First-principles data

When Sc2Hf3N4 [P-3m1] is calculated with GGA-PBEsol, the modulus of rigidity (G) is 129 GPa and the elastic modulus (E) is 322 GPa.

We ran GW (G₀W₀@r2SCAN) on Y3ScO6 [R-3] (start: r²SCAN) and found that its calculated band gap is 6.80 eV.